First-principles data

* rhombohedral Hg2Zn5S6Se [R3m]: WC V/N 21.6 Å3/atom
* monoclinic In2Ga3AlAs6 [Cm], +2% uniaxial strain along [100]: DFT-PBEsol (remark: doubtful: the gap is so narrow that the bands may be crossed or inverted) calculated electronic band gap 0.04 eV